compound & space group & system & functional & remark & result \\
\hline
the reaction CCHCH2CCCH2CHC* + O* → CCHCH2CCCHCHC* + OH* on Ir(211) & - & - & harmonic transition-state theory on RPBE//rev-vdW-DF2 & - & log₁₀(k$_1$/s⁻¹), forward step, per site with θ = 1 for each adsorbed reactant, T = 200 °C 2.2; log₁₀(k$_1$/s⁻¹), forward step, per site with θ = 1 for each adsorbed reactant, T = 300 °C 4.1; log₁₀(k$_1$/s⁻¹), forward step, per site with θ = 1 for each adsorbed reactant, T = 400 °C 5.4; log10 of the reverse rate coefficient in s⁻¹ per surface site at 300 °C, for unit coverages of the reacting species -0.4 \\
scandium trialuminide & Pm-3m & aluminum on the scandium site (AlSc) & RPBE + dilute-defect thermodynamics & not checked against measurements & apparent defect formation energy at 300 °C, stoichiometric composition 1.54 eV; apparent activation energy of defect formation at 300 °C for a 0.2 at.% Al excess 0.07 eV; apparent activation energy of defect formation at 300 °C for a 0.2 at.% Sc excess 3.06 eV \\
bcc Nb(110) / bcc Mo(110) junction & - & listed from the bottom up, strained by up to 2.4%, close-packed rows parallel & RPBE & the same calculation in r2SCAN missed its lab check; an idealized interface & W$_a$ for Mo over Nb 4.89 J/m^2 \\
the reaction CH3NH* → CH3N* + H* on Si-terminated PtSi(011) (axes b < a < c) & - & - & optB88-vdW//rev-vdW-DF2 & not checked against measurements; the surface itself rearranges & ΔE of reaction with adsorbates at infinite separation 0.61 eV \\